A-type lanthanum sesquioxide, Y incorporated on the La sublattice next to an O vacancy, charge -1, spin 1/2, on the O site with 6 La at a mean 2.73 Å, about C1 symmetry, nucleus: La with 7 O at 2.35 to 2.83 Å, 3.84 Å from the atom with the most spin | hybrid DFT (HSE06) (remark: this charge is never the stable one; the defect's images may have set the spin's place; the isotropic part lacks core polarization) | lanthanum-139 principal hyperfine constant closest to zero: -2.94 MHz | middle eigenvalue of the ¹³⁹La hyperfine interaction tensor (ordered by absolute value): -13.2 MHz | largest-magnitude principal value of the HFC tensor A(¹³⁹La): -15.3 MHz